First-principles data

[r²SCAN with HSE06 band edges] PbRb2O3 in Pnma, point defect H(i), in the growth environment that most promotes this defect: formation energy for E_F in the middle of the band gap = 0.06 eV
[r²SCAN with HSE06 band edges] In2Cu2TeS3 in C2, point defect V(Cu), in the growth environment that most promotes this defect: formation energy for E_F in the middle of the band gap = 0.35 eV
[r²SCAN+rVV10 with HSE06 band edges] BiCa2SrN in P4/mmm, vanadium atom occupying a calcium lattice site, in the growth environment that most promotes this defect (remark: further charges may be stable): formation energy for E_F in the middle of the band gap = 2.07 eV
[r²SCAN with HSE06 band edges] MgGeTeO6 in P-31c, N on O's site, in equilibrium with the phases into which the crystal would decompose: formation energy for E_F in the middle of the band gap = 4.40 eV
[r²SCAN with HSE06 band edges] ordered inverse spinel TiZn2O4, point defect F(O), Wyckoff position 8d at (0.02, 0.26, 0.25), chemical potential limit that minimizes the defect formation energy (remark: further charges may be stable): formation energy for E_F in the middle of the band gap = -0.84 eV
[r²SCAN with HSE06 band edges] low-temperature WLa2O6, point defect Mg(La), Wyckoff site 4a, (x, y, z) = (0.24, 0.05, 0.17), atomic chemical potentials minimizing the defect formation energy: formation energy for E_F in the middle of the band gap = 0.83 eV
[r²SCAN+rVV10 with HSE06 band edges] In8As7P in F-43m, In vacancy, site 16e at 0.13 0.13 0.13, in the growth that favours it most: formation energy for E_F in the middle of the band gap = 2.38 eV
[r²SCAN with HSE06 band edges] Na6MgS4 in P63mc, V on Mg's site, in the growth that favours it most: formation energy for E_F in the middle of the band gap = 0.13 eV
[r²SCAN+rVV10 with HSE06 band edges] trigonal SbI3, point defect H(i), in the growth environment that most promotes this defect: formation energy for E_F in the middle of the band gap = 1.79 eV
[r²SCAN+rVV10 with HSE06 band edges] C22H8F8 in P-1, Cl on F's site, site 2i at 0.49 0.99 0.35, in the growth that favours it most: formation energy for E_F in the middle of the band gap = 0.25 eV
[r²SCAN+rVV10 with HSE06 band edges] ZnTmCsTe3 in Cmcm, point defect Ba(Cs), in the growth environment that most promotes this defect: formation energy for E_F in the middle of the band gap = 0.66 eV
[r²SCAN+rVV10 with HSE06 band edges] TaCuRb2Se4 in Fddd, point defect Ba(Rb), in the growth environment that most promotes this defect (remark: further charges may be stable): formation energy for E_F in the middle of the band gap = 0.61 eV
[r²SCAN with HSE06 band edges] SmRbO2 in R-3m, point defect Ba(Rb), in the growth environment that most promotes this defect (remark: further charges may be stable): formation energy for E_F in the middle of the band gap = -0.40 eV
[r²SCAN+rVV10 with HSE06 band edges] BaTe in P63/mmc, point defect N(Te), in the growth environment that most promotes this defect (remark: further charges may be stable): formation energy for E_F in the middle of the band gap = 2.36 eV
[r²SCAN with HSE06 band edges] BaZn3V2O10H2 in R-3m, point defect Vac(H), in the growth environment that most promotes this defect (remark: further charges may be stable; By its imaginary polar vibration the perfect crystal would distort at 0 K, and these numbers are for the undistorted form): formation energy for E_F in the middle of the band gap = 0.80 eV
[r²SCAN with HSE06 band edges] Ti2HfCaO7 in P-1, point defect V(O), 2i site, fractional coordinates 0.07, 0.22, 0.79, growth regime where this defect forms most readily (remark: further charges may be stable): formation energy for E_F in the middle of the band gap = -2.46 eV
[r²SCAN with HSE06 band edges] UO2Cl2 in Pnma, point defect N(O), Wyckoff position 4c at (0.33, 0.25, 0.29), chemical potentials set by the host's decomposition phases (remark: further charges may be stable): formation energy for E_F in the middle of the band gap = 4.14 eV
[r²SCAN+rVV10 with HSE06 band edges] Cd3HgS4 in P-43m, point defect V(S), in the growth environment that most promotes this defect: formation energy for E_F in the middle of the band gap = 1.69 eV
[r²SCAN+rVV10 with HSE06 band edges] SnGa2MgAs4 in I-42m, point defect Tb(Mg), in the growth environment that most promotes this defect: formation energy for E_F in the middle of the band gap = 1.99 eV
[r²SCAN+rVV10 with HSE06 band edges] Ge4Se3S in P-1, As on Ge's site, site 2i at 0.24 0.87 0.38, in the growth that favours it most: formation energy for E_F in the middle of the band gap = 1.07 eV
[r²SCAN with HSE06 band edges] Tb2S3 in Pnma, point defect Y(Tb), Wyckoff 4c, x = 0.01, y = 0.25, z = 0.19, in the chemical potential limit that most favors the defect: formation energy for E_F in the middle of the band gap = -0.01 eV
[r²SCAN with HSE06 band edges] Cu3Y3Sb4 in I-43d, point defect Y(i), in the growth environment that most promotes this defect: formation energy for E_F in the middle of the band gap = 5.72 eV
[r²SCAN with HSE06 band edges] LuSeO3F in P21/m, point defect F(O), at (0.08, 0.25, 0.47), Wyckoff 2e, for the growth condition that minimizes the defect's E_f: formation energy for E_F in the middle of the band gap = 1.42 eV
[r²SCAN with HSE06 band edges] AlZnLa3S7 in P63, point defect Zr(La), in the growth environment that most promotes this defect (remark: further charges may be stable): formation energy for E_F in the middle of the band gap = 1.19 eV
[r²SCAN with HSE06 band edges] WAlO4 in C2/m, point defect H(i), in the growth environment that most promotes this defect (remark: further charges may be stable): formation energy for E_F in the middle of the band gap = 0.57 eV
[r²SCAN+rVV10 with HSE06 band edges] pyrophyllite dehydroxylate (Al2Si4O11), point defect F(O), Wyckoff site 1a, (x, y, z) = (0, 0, 0), atomic chemical potentials minimizing the defect formation energy (remark: further charges may be stable): formation energy for E_F in the middle of the band gap = -0.04 eV
[r²SCAN with HSE06 band edges] t-ZrO2, point defect Co(Zr), in the growth environment that most promotes this defect (remark: further charges may be stable): formation energy for E_F in the middle of the band gap = 0.97 eV
[r²SCAN with HSE06 band edges] Au2Sr4BaO8 in I4/mmm, point defect Au(Ba), in the growth environment that most promotes this defect (remark: further charges may be stable): formation energy for E_F in the middle of the band gap = 2.44 eV
[r²SCAN+rVV10 with HSE06 band edges] CaAl2Si2-type Mg2BaAs2, point defect Al(Mg), in the growth environment that most promotes this defect: formation energy for E_F in the middle of the band gap = -0.14 eV
[r²SCAN with HSE06 band edges] Sr2P2S6 in P21/c, point defect V(S), at (0.36, 0.5, 0.26), Wyckoff 4e, for the growth condition that minimizes the defect's E_f (remark: further charges may be stable): formation energy for E_F in the middle of the band gap = 0.63 eV
[r²SCAN+rVV10 with HSE06 band edges] Ge3TeSe2 in P3m1, point defect V(Te), in the growth environment that most promotes this defect (remark: further charges may be stable): formation energy for E_F in the middle of the band gap = 0.76 eV
[r²SCAN+rVV10 with HSE06 band edges] ZrS2 in P63mc, point defect N(S), Wyckoff site 2a, (x, y, z) = (0, 0, 0.12), atomic chemical potentials minimizing the defect formation energy (remark: further charges may be stable): formation energy for E_F in the middle of the band gap = 1.26 eV